First-principles data

With DFT-PBEsol, we obtain for the (010) surface of ZrPtSi2 (Pmc21) (20.8 Å film) a workfunction of 3.10 eV.
With PET-MAD-S 1.6+D3(BJ) (machine-learned potential), we obtain for a nanosheet of GaB3N3As (Cm) (2-layer slab) a cleavage energy Ecl of 0.33 J/m^2.
With DFT (r2SCAN), we obtain for ordered Cd0.25Hg0.25Zn0.5S (P3m1) a calculated energy band gap of 1.26 eV.
With PBE+D3(BJ), we obtain for PtPdSe4 (P2/m) a density of states within about 0.4 eV of the Fermi energy of 0.351 states/eV per atom.
With DFT (LDA), we obtain for the (010) facet of Nb2VSn (Ama2) (3.7 Å thick film) (remark: doubtful: it includes the strain energy of another functional's geometry) a surface energy of 2.38 J/m^2.
With DFT-PBE, we obtain for Bi substituting for Zn in CdZnSeTe (R3m) (1 in 7) (remark: doubtful: it includes the strain energy of another functional's geometry) a substitution energy E_sub of 1.48 eV.
With TPSS, we obtain for Nb substituting for Ir in iridium(IV) oxide (Pa-3) (1 out of 8) (remark: doubtful: it includes the strain energy of another functional's geometry) a substitution energy E_sub of -5.28 eV.
Calculations on MgCdZn2S4 (P3m1) with DFT-PBE yield an E_f of -0.91 eV per atom.
With PET-OMat-S (machine-learned potential), we obtain for the (11-20) facet of ordered Ge0.5SiSn0.5C (P3m1) (3.5 Å thick film) a surface energy of 0.66 J/m^2.
With DFT (r2SCAN), we obtain for normal spinel magnesium indate (remark: doubtful: it includes the strain energy of another functional's geometry) an E_f of -2.12 eV per atom.
Calculations on a neutral P-on-As antisite (site 6 of 6) in GaAl6PAs6 (P1) (pure-element reservoirs, 28-atom supercell) with WC (remark: doubtful: it includes the strain energy of another functional's geometry) yield a formation energy E_f of -0.20 eV.
Calculations on Sn3PbSe2S2 (P4/mmm) with r2SCAN+SOC yield a cell volume per atom of 26.3 Å³ per atom.